First-principles data

Calculations on Cs2KZrOH5 (I4mm) (+1% uniaxial strain along [100], other dimensions held) with TASK yield a calculated smallest direct gap of 3.801 eV.
Calculations on Br4ClILa2 (Amm2, #38) with HSE06 (remark: doubtful: it relaxed to a cell whose proportions differ from the given one's by over 8%) yield a volume of 36.7 Å³ per atom.
Calculations on As4Ga4InP (Cm, #8) with r²SCAN yield a formation energy of -0.44 eV per atom.
Calculations on CaSn2SrZn2 (P3m1, #156) with BEEF-vdW yield a formation energy of -0.50 eV per atom.
Calculations on strontium metavanadate (C2/m, #12) with HSE06+BSE yield a binding energy of the lowest direct exciton of 2.075 eV and an energy of the lowest bright exciton of 2.859 eV.
With HSE06, we obtain for HgS3TeZn3 (P3m1, #156) (remark: doubtful: the run may have ended in a false, metastable or unconverged electronic or spin state) a calculated smallest direct gap of 0.339 eV.
With LDA, we obtain for CdO6Sn2Zn (R3, #146) (remark: doubtful: it includes the strain energy of another functional's geometry) a formation energy of -1.78 eV per atom.
With LDA, we obtain for L11 PdPt a resistivity times mean free path, ρλ (in the basal plane) of 4.165 10⁻¹⁶ Ω m² and a resistivity times mean free path, ρλ (along c) of 4.784 10⁻¹⁶ Ω m².